DFT results

According to GLLB-SC, InGaO3 (space group R-3) (at 8 GPa) has an effective mass of electrons of 0.26 m0.